DFT results

compound; space group; system; method; result
YTiPdCu; F-43m; -; HISS; lowest optical phonon at the zone centre (negative if imaginary) 79.80 cm⁻¹
GaAl3N3As; Cm; at 6 GPa; r2SCAN; lowest optical phonon at the zone centre (negative if imaginary) 108.3 cm⁻¹
LaOBr; No. 129; at 1 GPa; LDA+SOC; lowest optical phonon at the zone centre (negative if imaginary) 103.1 cm⁻¹
CdPb2S3; Immm; -; PBEsol; lowest optical phonon at the zone centre (negative if imaginary) -31.46 cm⁻¹
BaCa2Mg; No. 225; -; HSE06; lowest optical phonon at the zone centre (negative if imaginary) 102.9 cm⁻¹
gamma-H4NBr; No. 129; -0.75% uniaxial strain along [100]; HSE06+D3; lowest optical phonon at the zone centre (negative if imaginary) 74.35 cm⁻¹
RbMgCuSe2; No. 67; -; r2SCAN; "lowest optical phonon at the zone centre (negative if imaginary) -43.41 cm⁻¹; mean electronic relative permittivity 4.409; long-wavelength refractive index (mean over directions) 2.100"
beta-WB; Cmcm; -; r2SCAN; lowest optical phonon at the zone centre (negative if imaginary) 159.2 cm⁻¹